Calculated properties

Q: What does HSE give for CaMgHg<sub>2</sub>Zn<sub>3</sub>S<sub>7</sub> in Cm (at 1 GPa)?
A: The volume per atom is 23.0 Å3/atom.

Task: estimate the SevenNet-l3i5 (machine-learned potential) result for La<sub>2</sub>CoIr<sub>3</sub>B<sub>4</sub>C<sub>2</sub> in C222.
Answer: bulk modulus 215 GPa

Task: estimate the GAM result for Ir5Ag in P4/mmm (remark: without LO-TO splitting).
Answer: highest phonon wavenumber at q = 0 (without LO–TO splitting) 202 cm-1

Q: What does r²SCAN+rVV10 give for Ge<sub>3</sub>AsO<sub>4</sub>F<sub>3</sub> in R3?
A: The enthalpy of formation is -1.68 eV per atom.

Task: estimate the BEEF-vdW result for PbPr2Sc2O7 in I4/mmm, no. 139.
Answer: electronic density of states near the Fermi level (within about 0.4 eV) 0.661 states/eV per atom, spin polarization ratio near the Fermi energy 99.88 % and maximum atom-resolved spin moment 1.896 μ_B

Task: estimate the MS1 result for intermetallic MoCr<sub>4</sub>Al in F-43m (-0.75% uniaxial strain along [110]).
Answer: calculated E<sub>g</sub> 0.00 eV

Q: What does DFT-LDA give for PbH<sub>3</sub>BCl<sub>5</sub>NSi in P2<sub>1</sub>/m?
A: The electron effective mass m* is 1.96 m₀.

Task: estimate the EAM (force field) result for intermetallic ZrAu<sub>4</sub> in I4/m (+2% biaxial strain in the (001) plane).
Answer: volume per atom 18.8 Å3/atom

Q: What does GGA-PBEsol give for NaCdI3 in R-3?
A: The elastic modulus C<sub>33</sub> is 25.94 GPa, the elastic modulus C<sub>44</sub> is 6.53 GPa, the Poisson's ratio (Hill) is 0.355, the aggregate compressional wave velocity V<sub>P</sub> is 2.398 km s⁻¹, the isotropic aggregate V<sub>S</sub> is 1.138 km s⁻¹ and the Debye temperature from elastic constants is 115.8 K.

Q: What does OFR2 give for MnS6F2 in C2/m (remark: doubtful: it includes the strain energy of another functional's geometry)?
A: The enthalpy of formation is -0.66 eV per atom.

Q: What does r²SCAN-L give for HfFeNiSi<sub>2</sub> (hafnium iron nickel silicide) in I-4m2?
A: The volume per atom is 13.3 Å3/atom.

Task: estimate the SevenNet-0 (machine-learned potential) result for intermetallic NbNiMo<sub>4</sub> in Cmmm.
Answer: bulk modulus 206 GPa

Q: What does GGA-PBEsol give for InAlB2As4 in I-42m?
A: The lowest zone-center optical phonon frequency (negative if imaginary) is 84.87 cm-1.

Q: What does GGA-PBEsol give for CsLiZnS<sub>2</sub> (cesium lithium zinc sulfide) in I-4m2?
A: The enthalpy of formation is -1.17 eV per atom.

Q: What does GLLB-SC give for alpha-calcium difluoride (-3% biaxial strain in the (110) plane)?
A: The electron effective mass m* is 0.62 m₀.

Q: What does HSE give for intermetallic Rh<sub>4</sub>AgCu in Amm2?
A: The enthalpy of formation is 0.24 eV per atom.